Computed values

Task: estimate the r2SCAN ΔSCF on r2SCAN+rVV10 geometries result for a surface Mo atom (bonded to 10 Mo, and to Cl of the adsorbate; 0.1 Å above the adsorbate-free surface's top heavy atom) beside intact adsorbed SiMe3Cl on clean Mo(110) (coverage 0.89 per nm²) (remark: its lab check passed, but had no case like this; at best metastable, as a reacted form is lower).
Answer: Mo 3d5/2 core-level binding energy (CLBE, Fermi-level reference, aligned to one measured peak) 227.78 eV, Mo 3d5/2 binding energy shift relative to the substrate peak -0.12 eV, Mo 3d5/2 XPS shift due to initial-state effects, measured from the substrate's own peak 0.03 eV and final-state contribution to the Mo 3d5/2 core-level shift relative to the substrate peak -0.15 eV